Calculated properties

Calculations on Zr2Nb3C2N3 in Cm (+4.5% uniaxial strain along [100], other dimensions held) with r2SCAN yield a density of states at the Fermi level of 0.339 states/eV per atom.
Calculations on ZrNbN2 in I41/amd with PBE yield a density of states at the Fermi level of 0.430 states/eV per atom.
With PBE, we obtain for WReTe4 in P-6m2 (at a pressure of 3 GPa) (remark: doubtful: the k-mesh, or the interpolation on it, may be too coarse) a density of states at the Fermi level of 0.697 states/eV per atom.
With rVV10, we obtain for Mo3S4Se2 in P-3m1 a density of states at the Fermi level of 0.459 states/eV per atom.
With RPBE+D3, we obtain for Cu2CdSnO4 in P-3m1 a density of states at the Fermi level of 0.755 states/eV per atom and a largest spin moment on one atom of 0.004 μB.
With PBE, we obtain for rock-salt MoN in Fm-3m (lattice fixed to that of TiN) a density of states at the Fermi level of 0.802 states/eV per atom and a mean Fermi velocity of 6.371 10⁵ m/s.
Calculations on VSiC2 in P-4m2 with LDA yield a density of states at the Fermi level of 0.733 states/eV per atom, a mean Fermi velocity of 2.581 10⁵ m/s and a largest spin moment on one atom of 0.217 μB.
With WC, we obtain for Hg3Sn in C2/m (lattice fixed to that of In3Sn) (remark: doubtful) a density of states at the Fermi level of 0.312 states/eV per atom and a mean Fermi velocity of 9.862 10⁵ m/s.
With PBE, we obtain for Ta2NbN3 in P-62m (at a pressure of 2 GPa) a density of states at the Fermi level of 0.122 states/eV per atom.
Calculations on PtTe2 in P-3m1 with PBE+D3(BJ) yield a density of states at the Fermi level of 0.453 states/eV per atom and a mean Fermi velocity of 5.591 10⁵ m/s.
With PBEsol, we obtain for MgCoO2 in R-3m a density of states at the Fermi level of 0.678 states/eV per atom, a mean Fermi velocity of 1.430 10⁵ m/s, a spin polarisation near the Fermi level of -100 % and a largest spin moment on one atom of 2.501 μB.
Calculations on CuZnH3 in Pm-3m (at a pressure of 6 GPa) with PBE yield a density of states at the Fermi level of 0.217 states/eV per atom.